DFT results

## pristine Cu(100), surface Cu atom (bonded to 8 Cu, and to Si of the adsorbate; level with the adsorbate-free surface's top heavy atom) beside reacted SiCl4 (split into Cl3Si (on Cu) and Cl (on Cu)), adsorption density 0.99 nm⁻²
RPBE ΔSCF on r2SCAN+rVV10 geometries results
remark: its lab check passed, but had no case like this; other products may be lower
Cu 2p3/2 core-level binding energy (CLBE, Fermi-level reference, aligned to one measured peak): 933.15 eV
XPS chemical shift of Cu 2p3/2 from the substrate component: 0.34 eV